* AgCN4H4 (P-1, #2), substitutional cadmium impurity at the silver site (Cd_Ag), site fraction 1/4: LDA (remark: doubtful: the moment doesn't fit the electron count, so bands are partly filled on this k-mesh) net spin magnetic moment per cell 0.778 Bohr magnetons, highest spin magnetic moment among all atomic sites 0.147 Bohr magnetons
* (100)-oriented TiCu2 surface (Cmcm, #63), 3.9 Å thick: r²SCAN work function 4.71 eV